DFT results

Within r2SCAN + T-matrix and Boltzmann transport, a La dopant on a Zn site in GaInZnO<sub>4</sub> (R3m) (ordered host, 1×10²⁰ defects per cm³ in charge state +1, excluding free-carrier scattering) (remark: this method missed its lab check on dopants that give free carriers; the defect's scattering is probably a little low; the real, disordered material conducts heat much less well) is found to have an average phonon-defect scattering rate at 0.5 THz of 0.47 ns⁻¹, an average phonon-defect scattering rate at 1 THz of 16 ns⁻¹ and an average phonon-defect scattering rate at 2 THz of 150 ns⁻¹.